Simulation summary

With r2SCAN+rVV10, we obtain for a surface Cu atom (bonded to 9 Cu, and to C and Co of the adsorbate; 0.1 Å above the adsorbate-free surface's top heavy atom) beside the adsorbed product of the step CoCp(CO)2 → Co(C5H5)(CO)* + CO* on uncovered (111) face of copper (coverage 1.14 × 10¹⁴ cm⁻²) (remark: not fully relaxed in its magnetic state; the product may have lower forms) a shortest bond length Cu-Cu of 2.50 Å, a longest bond length Cu-Cu of 2.55 Å, a bond length Cu-C (to the adsorbate) of 2.09 Å and a bond length Cu-Co (to the adsorbate) of 2.46 Å.